Compound; Symmetry; Case; Method; Remark; Electron work function [eV]
CaPdAuGa2; -; (100) film, about 8 Å thick (on the ordered crystal's own axes); HSE; -; 3.83
Co3Ni2Ag; P-6m2; (11-20) surface, 3.8 Å film; HSE; doubtful: the cells may be in different spin or electronic states, so their differences needn't come from the stated change; 4.35
Pd3Au3Ga2; P-62m; (10-10) surface plane, 12.2 Å slab; r²SCAN; -; 4.82
TaNb2Mo3; Cmmm; (010) surface plane, 4.6 Å slab; r²SCAN; -; 4.60
PdSe2 (palladium diselenide); -; (11-20)-oriented film, approx. thickness 8 Å, Mo instead of the outermost Pd; r²SCAN; -; 5.41
LaN2; C2/c; (010) surface plane, 8.2 Å slab; r²SCAN; -; 2.32
KMnVF6; P312; (11-20) surface plane, 8.2 Å slab; WC; -; 4.35
SnSi6C; Cm; (010) surface plane, 7.3 Å slab; LDA; doubtful; 4.68
Ti4Co; I4/m; (100) surface plane, 3.5 Å slab; BEEF-vdW; -; 3.75
BaCuSn; C2/m; (010) surface plane, 4.4 Å slab; N12; -; 2.19
CoCrP2; P21/m; (010) surface plane, 10.7 Å slab; LDA; -; 4.80
PdIn; C2/m; (100) surface plane, 6.6 Å slab; r²SCAN; -; 4.26
V9W; P21/m; (010) surface plane, 4.2 Å slab; r²SCAN; -; 4.72
Ta4MoCr; P4/mmm; (110) surface, 8.9 Å film; r2SCAN+rVV10; -; 4.82
Zr2PdGa; P4/mmm; (110) surface, 8.5 Å film; GGA-PBEsol; -; 3.85
BaCa6; R-3; (10-10) surface plane, 14.2 Å slab; GGA-PBEsol; -; 2.72
NiIn3; P42/mnm; (100) surface plane, 6.8 Å slab; vdW-DF-cx; -; 3.98
V2Al3; P4/m; (100) surface plane, 9.0 Å slab; r²SCAN; -; 3.90
AuCu2Zn; -; (110)-oriented film, ~9 Å thick ({101} of the parent tetragonal lattice); r2SCAN-L; -; 4.79
ScV2B6; P6/mmm; (10-10) surface plane, 18.1 Å slab; r²SCAN; -; 5.48
BaAg; -; (010)-oriented film, approx. thickness 10 Å, Au instead of the outermost Ag; GGA-PBEsol; -; 2.54
Ru2Rh2NiAl5; -; (110)-oriented film, around 8 Å in thickness; vdW-DF3-opt1; -; 4.94
HfVGe; P4/nmm; (100) surface plane, 7.3 Å slab; vdW-DF3-opt1; -; 4.33
CaPtCuGa2; I-4m2; (100) surface, 4.1 Å film; vdW-DF-cx; -; 3.51
LaZnAl; Imm2; (100) surface plane, 9.2 Å slab; HSEsol+SOC; -; 3.46
V7Co6; -; (10-11)-oriented film, approx. thickness 8 Å, Ni instead of the outermost Co; BEEF-vdW; doubtful: the cells may differ in a second way, such as a distortion that only some of them made, so their differences needn't come from the stated change; 4.39
Pb4CdS3Se2; I4mm; (100) surface plane, 6.3 Å slab; GGA-PBEsol; -; 4.31
NbRhNi; Amm2; (100) surface plane, 9.6 Å slab; HSE; -; 4.38
Sc3Pt3CuGe2; P-62m; (10-10) surface plane, 22.7 Å slab; r²SCAN; -; 3.91
Fe2CoPdNi2; C2/m; (100) surface plane, 15.1 Å slab; GGA-PBEsol; -; 4.42
Ba3SnCl2; -; (010)-oriented film, around 10 Å in thickness, indices relative to the ordered structure's axes, outermost Ba exchanged for Pb; HSE; doubtful: this k-mesh is coarse for a metal; 4.22
Ni2AgCuIn2; P3m1; (11-20) surface, 6.5 Å film; LDA; -; 4.67